Simulation summary

r2SCAN+rVV10 run on CF4 adsorbed on bare Ru(0001), coverage 0.99 per nm², intact finished: net Bader charge on the adsorbate = -0.05 e, work function change on adsorption = -0.18 eV
rev-vdW-DF2 run on cyclo[CCHCHCHCH](ads) on Ni(111) finished: net Bader charge on the adsorbate = -0.49 e, work function change on adsorption (one adsorbate per 0.85 nm²) = -0.75 eV, highest harmonic wavenumber of the adsorbate = 3104 cm-1
r2SCAN+rVV10 run on Cl atom adsorbed on bare AlN(10-10), θ = 1.08 nm⁻² finished: net Bader charge on the adsorbate = -0.83 e, vacuum level shift on adsorption = 0.67 eV, magnitude of the adsorbate's Hirshfeld spin moment = 0.04 μB
r2SCAN+rVV10 run on CH2 adsorbed on hydroxylated α-Al2O3(0001), with 15.3 bridging OH per nm², coverage 0.73 per nm², intact (remark: at best metastable, as a reacted form is lower in r2SCAN+rVV10) finished: net Bader charge on the adsorbate = -0.11 e, vacuum level shift on adsorption = 0.43 eV, magnitude of the adsorbate's Hirshfeld spin moment = 0.00 μB